First-principles data

Formula & Space group & Functional & Remark & Energy relative to the P2/m structure [meV/atom] \\
\hline
SnSTe & P21/m & PET-OMAD-S (machine-learned potential) & doubtful: it includes the strain energy of another functional's geometry & -31.66 \\